First-principles data

Formula, Space group, Case, Functional, Density of states within about 0.2 eV of the Fermi level [states/eV per atom], Mean Fermi velocity [10⁵ m/s]
trigonal AuCuSn2, P-3m1, +3% biaxial strain in the (10-10) plane, DFT-LDA, 0.338, 10.89